At the DFT (r2SCAN) level, Li2PtO3 [C2/m] shows a density ρ of 7.67 g/cm3, an energy relative to the most stable decomposition products of -78 meV per atom and a cohesive energy per atom of 4.39 eV/atom.

According to our DFT code (PBE-D4), the AlPO₄ molecular sieve with AFI topology at 5 bar and 370 K (pure-component SF₆) has a heat released on adsorption of 40.1 kJ mol⁻¹ and an activation barrier for intracrystalline diffusion of 0.898 RT.

According to DFT (r2SCAN), BaAcAl₆ [No. 38] has a density ρ of 4.33 g/cm3, an energy relative to the most stable decomposition products of 16 meV per atom, a cohesive energy per atom of 3.72 eV/atom and a D(EF) of 0.48 per eV per atom.

At the DFT (r2SCAN) level, Ca2AcMg4Ge4 [Immm] shows a ΔHf of -0.61 eV/atom.

According to VASP (PBEsol), BAs grown at 900 °C with anion share 0.33, incorporating 15% BP and 10^18.82 beryllium atoms per cm³ has a log10 of the hole concentration in cm⁻³ of 18.82, a log₁₀ solid solubility (cm⁻³) of 19.80 and a dopant supersaturation of -0.412 eV.

According to DFT (r2SCAN), ZnSiAs₂ (zinc silicon arsenide) [No. 160] has an average volume per atom of 21.8 Å3/atom.

At the the learned potential PET-MAD, at its own relaxed structure and not DFT's level, Ca₄La₂Se₇ [No. 2] shows a relaxed volume (MLIP only) of 29.26 Å3/atom, a formation energy from geometry optimization with a machine learning interatomic potential alone of -2.288 eV/atom and an energy above the convex hull after relaxation with a machine-learned potential alone of 43 meV per atom.

According to r2SCAN+rVV10, the (111) surface of ZnAl2Se4 [Fd-3m] (atoms: as cut) has an ionisation energy I at the semilocal level of 5.33 eV and an EA (semi-local DFT) of 3.26 eV.

According to HSE (33% exact exchange) defect energies in mass action, CdTe, doped with 10^16.75 cm⁻³ As, grown at 1000 °C with anion share 0.2 has a log10 of the hole concentration in cm⁻³ of 16.70, a log₁₀ solid solubility (cm⁻³) of 19.53 and a dopant supersaturation of -1.19 eV.

According to RPBE, osmium on nickel on rhodium (111) at a temperature of 85 °C and a pressure of 10000 Pa (remark: counted from water less hydrogen) has an energy of O(ads) of -0.10 eV.

At the an optimally tuned hybrid with spin-orbit coupling level, Zn(OH)₂ (zinc(II) hydroxide) [No. 36] shows a calculated VBM–CBM gap of 5.80 eV.

According to r2SCAN+rVV10, Cu₂BeI₄ [No. 88] has a density ρ of 4.73 g/cm3 and a cohesive energy per atom of 2.83 eV/atom.

According to HSE06 with spin-orbit coupling, NbO₂Br (niobium dioxide bromide) [No. 11] has a HSE06 direct–fundamental gap difference including SOC of 0.10 eV and a decrease in the HSE06 bandgap on including SOC of 0.02 eV.

According to our DFT code (r2SCAN), Si:Ga ([Ga] = 10^20 cm⁻³) grown at 700 °C has a log10 of the hole concentration in cm⁻³ of 20.00, an acceptor ionization energy of 0.0398 eV and a dopant supersaturation of 0.133 eV.

According to DFT (r2SCAN), LaIr₃B₂ [No. 12] has a ΔHf of -0.48 eV/atom.

According to DFT (r2SCAN), Tb3Ni4Cd2 [Immm] has a ΔHf of -0.40 eV/atom.